DFT-r2SCAN run on SrBiTiNbO6 (F-43m) finished: volumetric mass density = 6.97 g/cm^3, decomposition energy ΔEd (compound minus competing phases) = 282 meV atom⁻¹, cohesive energy Ec = 5.83 eV atom⁻¹, electronic DOS g(EF) = 0.38 per eV per atom
DFT-r2SCAN run on 1T-TaSe2 (P-3m1, trigonal) finished: second-largest principal plasma energy ħω_p as a fraction of the largest = 1, planar-surface αs = 53 %, Q_LSP (−ε′/ε″) at 1064 nm = 0.37, reflectance at 1064 nm = 52 %, difference in reflectivity between polarization directions at a wavelength of 1064 nm = 47 points
DFT-HSE06 run on LaY3Rh3PtSbTe3 (R3m) finished: calculated electronic band gap = 0.77 eV
r²SCANh run on Lu2W3O12 (Pbcn, orthorhombic) finished: E_form = -2.82 eV atom⁻¹
r²SCAN+rVV10 run on NaGaSb2 (P-421m, tetragonal) finished: mean atomic volume = 32.2 Å^3/atom
TASK run on Cs2Cu2TiSe4 (P42/mcm, tetragonal) finished: calculated TASK lowest direct band gap minus fundamental band gap = 0.23 eV
DFT-r2SCAN run on HfZrOsPdSb2 (Pmm2, orthorhombic) finished: volumetric mass density = 10.59 g/cm^3, decomposition energy ΔEd (compound minus competing phases) = 3 meV atom⁻¹, cohesive energy Ec = 5.67 eV atom⁻¹
DFT-r2SCAN run on Zn2I5Cl (Pmma, orthorhombic), (010) slab finished: surface formation energy = 0.05 J/m^2